We ran r2SCAN-D4//ωB97X-D3(BJ) on an intermediate of the gas-phase oxidative addition Mo(CH2CHCHCH2)2 + H2 → MoH2(CH2CHCHCH2)2 (triplet, with both the old and the new bonds) (remark: not checked against measurements) and found that its enthalpy at 298 K relative to the separated reactants is -2.2 kJ/mol. When an intermediate of the gas-phase ligand exchange Rh(EtCp)(chd) + AlCl3 → Rh(chd)Cl + Al(EtCp)Cl2 (singlet, with both the old and the new bonds; chd: 1,3-cyclohexadiene) is calculated with ωB97M-V//ωB97X-D3(BJ) (remark: not checked against measurements), the enthalpy at 298 K relative to the separated reactants is -42.8 kJ/mol. When the reactant complex of the gas-phase protolysis Cu(hfac)(vtms) + H2O2 → Cu(vtms)(OOH) + Hhfac (singlet; Hhfac: hexafluoroacetylacetone (enol), hfac: hexafluoroacetylacetonate, vtms: vinyltrimethylsilane, SiC5H12) is calculated with ωB97M-V//ωB97X-D3(BJ) (remark: not checked against measurements), the enthalpy at 298 K relative to the separated reactants is -35.6 kJ/mol. When the reactant complex of the gas-phase reaction MoH2Cp2 + SiCl(OSiH3)3 → MoHCp2Cl + SiH(OSiH3)3 (singlet; second reactant: a molecular model of a chloride; surface modeled: silica) is calculated with PW6B95-D3(BJ)//ωB97X-D3(BJ) (remark: not checked against measurements), the enthalpy at 298 K relative to the separated reactants is -38.8 kJ/mol. We ran PBE0-D3(BJ)//ωB97X-D3(BJ) on the post-reaction complex for the gas-phase ligand metathesis WH₃Cl₃ + AlH₃ → WH₄Cl₂ + AlH₂Cl (singlet) (remark: not checked against measurements) and found that its enthalpy at 298 K relative to the separated reactants is -230.0 kJ/mol. We ran r2SCAN-D4//ωB97X-D3(BJ) on the reactant complex of the gas-phase protolysis TaH3Cp2 + HCl → TaH2Cp2Cl + H2 (singlet) (remark: not checked against measurements) and found that its enthalpy at 298 K relative to the separated reactants is -33.9 kJ/mol. When the reactant complex of the gas-phase protolysis Rh(EtCp)(chd) + HCOOH → Rh(HCOO)(chd) + EtCpH (singlet; EtCpH: 1-ethylcyclopentadiene, chd: 1,3-cyclohexadiene) is calculated with PBE0-D3(BJ)//ωB97X-D3(BJ) (remark: not checked against measurements), the enthalpy at 298 K relative to the separated reactants is -30.6 kJ/mol. We ran PBE0-D3(BJ)//ωB97X-D3(BJ) on the product complex of the gas-phase ligand exchange W((CH3)3CN)2(N(CH3)2)2 + Si2H6 → WH((CH3)3CN)2(N(CH3)2) + CH3N(CH3)SiH2SiH3 (singlet) (remark: not checked against measurements) and found that its enthalpy at 298 K relative to the separated reactants is -0.8 kJ/mol. When the reactant complex of the gas-phase ligand exchange SiH(N(CH3)2)3 + AlCl3 → SiHCl(N(CH3)2)2 + Al(N(CH3)2)Cl2 (singlet) is calculated with PBE0-D3(BJ)//ωB97X-D3(BJ) (remark: not checked against measurements), the enthalpy at 298 K relative to the separated reactants is -151.2 kJ/mol. When an intermediate of the gas-phase ligand exchange Ir(acac)(CO)2 + GeH4 → IrH(CO)2 + GeH3OC(CH3)(CHC(CH3)(O)) (singlet, whose only reacting bonds are the old Ir-O and the new Ir-H, off the path; acac: acetylacetonate) is calculated with r2SCAN-D4//ωB97X-D3(BJ) (remark: not checked against measurements), the enthalpy at 298 K relative to the separated reactants is -30.4 kJ/mol. When the product complex of the gas-phase ligand exchange Rh(acac)(cod) + AlCl3 → Rh(cod)Cl + Al(acac)Cl2 (singlet; acac: acetylacetonate, cod: 1,5-cyclooctadiene) is calculated with ωB97M-V//ωB97X-D3(BJ) (remark: not checked against measurements), the enthalpy at 298 K relative to the separated reactants is -199.0 kJ/mol. When the reactant complex of the gas-phase abstraction In(CH3)3 + Br → In(CH2)(CH3)2 + HBr (doublet) is calculated with ωB97M-V//ωB97X-D3(BJ) (remark: not checked against measurements), the enthalpy at 298 K relative to the separated reactants is -121.6 kJ/mol. We ran PW6B95-D3(BJ)//ωB97X-D3(BJ) on the reactant complex of the gas-phase ligand exchange SnCl2 + Al(C2H5)3 → Sn(C2H5)Cl + Al(C2H5)2Cl (singlet) (remark: not checked against measurements) and found that its enthalpy at 298 K relative to the separated reactants is -64.6 kJ/mol. We ran PBE0-D3(BJ)//ωB97X-D3(BJ) on the reactant complex of the gas-phase protolysis Sc(acac)3 + HI → Sc(acac)2I + Hacac (singlet; Hacac: acetylacetone (enol), acac: acetylacetonate) (remark: not checked against measurements) and found that its enthalpy at 298 K relative to the separated reactants is -26.6 kJ/mol. When the reactant complex of the gas-phase abstraction Cu(dmap)2 + OH → Cu(CH3N(CH2)CH2CH(CH3)O)(dmap) + H2O (singlet; dmap: 1-dimethylamino-2-propoxide) is calculated with PBE0-D3(BJ)//ωB97X-D3(BJ) (remark: not checked against measurements), the enthalpy at 298 K relative to the separated reactants is -93.3 kJ/mol. When the product complex of the gas-phase reaction Ru(cyclo[CHCHCHCHN])(EtCp) + Si(OH)3(Si(OH)3) → Ru(Si(OH)3)(EtCp) + Si(OH)3(cyclo[NCHCHCHCH]) (singlet; second reactant: a molecular model of an oxygen vacancy, which is an Si-Si bond; surface modeled: silica) is calculated with PW6B95-D3(BJ)//ωB97X-D3(BJ) (remark: not checked against measurements), the enthalpy at 298 K relative to the separated reactants is -75.3 kJ/mol. We ran PW6B95-D3(BJ)//ωB97X-D3(BJ) on the pre-reactive complex for the protonolysis reaction NiCl₂ + H₂O₂ → Ni(OOH)Cl + HCl in the gas phase (triplet) (remark: not checked against measurements) and found that its enthalpy at 298 K relative to the separated reactants is -73.5 kJ/mol. We ran ωB97M-V//ωB97X-D3(BJ) on the product complex of the gas-phase protolysis Ir(acac)(CO)2 + (CH3)3CNH2 → Ir((CH3)3CNH)(CO)2 + Hacac (singlet; Hacac: acetylacetone (enol), acac: acetylacetonate) (remark: not checked against measurements) and found that its enthalpy at 298 K relative to the separated reactants is 91.5 kJ/mol. We ran r2SCAN-D4//ωB97X-D3(BJ) on the reactant complex of the gas-phase protolysis Nb(N(CH3)2)5 + CH3CH(CH3)OH → Nb(CH3CH(CH3)O)(N(CH3)2)4 + HN(CH3)2 (singlet) (remark: not checked against measurements) and found that its enthalpy at 298 K relative to the separated reactants is -27.1 kJ/mol. When the reactant complex of the gas-phase protolysis Sc(Me-amd)Cp2 + HCl → ScCp2Cl + HMe-amd (singlet; HMe-amd: N,N'-dimethylacetamidine, Me-amd: N,N'-dimethylacetamidinate) is calculated with PBE0-D3(BJ)//ωB97X-D3(BJ) (remark: not checked against measurements), the enthalpy at 298 K relative to the separated reactants is -39.0 kJ/mol. We ran PW6B95-D3(BJ)//ωB97X-D3(BJ) on a gas-phase ligand-exchange intermediate (reactants RhF₆ + SiH₂I₂, products RhF₅I + SiH₂FI) (quartet, whose only reacting bonds are the old Rh-F and the new Si-F) (remark: not checked against measurements) and found that its enthalpy at 298 K relative to the separated reactants is -292.0 kJ/mol. When the entrance-channel complex of the gas-phase IrH(PF₃)₃ + CH₃CH₂I → IrH(C₂H₅)I(PF₃)₃ oxidative addition (singlet) is calculated with PBE0-D3(BJ)//ωB97X-D3(BJ) (remark: not checked against measurements), the enthalpy at 298 K relative to the separated reactants is -82.9 kJ/mol. When the encounter complex of RhF₆ and (CH₃)₂NNH₂ in the gas-phase protolysis yielding Rh(CH₃N(CH₃)NH)F₅ and HF (quartet) is calculated with ωB97M-V//ωB97X-D3(BJ) (remark: not checked against measurements), the enthalpy at 298 K relative to the separated reactants is -361.5 kJ/mol. We ran PBE0-D3(BJ)//ωB97X-D3(BJ) on the exit-channel complex of the protolysis InHCl₂(g) + H₂(g) → InH₂Cl(g) + HCl(g) (singlet) (remark: not checked against measurements) and found that its enthalpy at 298 K relative to the separated reactants is 63.4 kJ/mol. We ran r2SCAN-D4//ωB97X-D3(BJ) on the pre-reactive complex for the protonolysis reaction YCl₃ + H₂O₂ → Y(OOH)Cl₂ + HCl in the gas phase (singlet) (remark: not checked against measurements) and found that its enthalpy at 298 K relative to the separated reactants is -113.8 kJ/mol. When the entrance-channel complex of the gas-phase Al(CH₃)₂Cl + SiH₂I₂ → Al(CH₃)₂I + SiH₂ClI exchange reaction (singlet) is calculated with PW6B95-D3(BJ)//ωB97X-D3(BJ) (remark: not checked against measurements), the enthalpy at 298 K relative to the separated reactants is -35.7 kJ/mol. We ran PBE0-D3(BJ)//ωB97X-D3(BJ) on the product complex of the gas-phase abstraction Al(CH3CH(CH3)O)(CH3)2 + O → Al(CH3C(CH3)O)(CH3)2 + OH (triplet) (remark: not checked against measurements) and found that its enthalpy at 298 K relative to the separated reactants is -270.1 kJ/mol. When the product complex of the gas-phase ligand exchange HfI4 + Zn(C2H5)2 → Hf(C2H5)I3 + Zn(C2H5)I (singlet) is calculated with PW6B95-D3(BJ)//ωB97X-D3(BJ) (remark: not checked against measurements), the enthalpy at 298 K relative to the separated reactants is -67.2 kJ/mol. When the entrance-channel complex of the gas-phase ReF₆ + AlH(CH₃)₂ → ReHF₅ + Al(CH₃)₂F exchange reaction (doublet) is calculated with ωB97M-V//ωB97X-D3(BJ) (remark: not checked against measurements; strong spin-orbit coupling is left out), the enthalpy at 298 K relative to the separated reactants is -20.7 kJ/mol. When an intermediate of the proton-transfer (protolysis) reaction Rh(CH₂CHCH₂)(CO)₂ + PH₃ → Rh(PH₂)(CO)₂ + CH₃CHCH₂ in the gas phase (singlet, whose only reacting bonds are the old Rh-C and the new Rh-P) is calculated with ωB97M-V//ωB97X-D3(BJ) (remark: not checked against measurements), the enthalpy at 298 K relative to the separated reactants is 25.0 kJ/mol. When the product complex of the gas-phase ligand exchange RuOF4 + GeH4 → RuH(O)F3 + GeH3F (singlet) is calculated with r2SCAN-D4//ωB97X-D3(BJ) (ωB97X-V for some structures) (remark: not checked against measurements), the enthalpy at 298 K relative to the separated reactants is -105.7 kJ/mol. We ran PW6B95-D3(BJ)//ωB97X-D3(BJ) on the encounter complex of Al(CH₃)₂Cl and (CH₃)₃CNH₂ in the gas-phase protolysis yielding Al((CH₃)₃CNH)(CH₃)₂ and HCl (singlet) (remark: not checked against measurements) and found that its enthalpy at 298 K relative to the separated reactants is -127.3 kJ/mol.